DFT results

compound	space group	case	functional	result	measured
MgCu6Zn	P4/mmm	-1.6% (110) biaxial strain	r2SCAN+D4	density of states within about 0.2 eV of the Fermi level 0.278 states/eV per atom	-
TiIrO4	Cmmm	uniaxial strain ∥ [001]: +1.5%	LDA (VWN)	density of states within about 0.2 eV of the Fermi level 0.371 states/eV per atom	-
wurtzite GaSb	P63mc	-	PET-OMat-S (machine-learned potential)	elastic constant C44 23.81 GPa; Poisson's ratio (Hill average) 0.240; Vickers hardness (empirical estimate) 4.133 GPa; longitudinal speed of sound in a polycrystal 3.888 km/s; transverse speed of sound in a polycrystal 2.274 km/s; elastic Debye temperature 241.5 K	GaSb (F-43m): Knoop hardness = 4.41 GPa (25 g load, orientation-dependent), longitudinal speed of sound = 4.26 km/s (298 K), transverse speed of sound = 2.52 km/s; GaSb (sphalerite, F-43m): Poisson's ratio = 0.3, Debye temperature = 270 K (at 80 K)
In4AsSb3	Cm	-	PET-MAD-S 1.6 (machine-learned potential)	energy of formation -0.26 eV per atom	-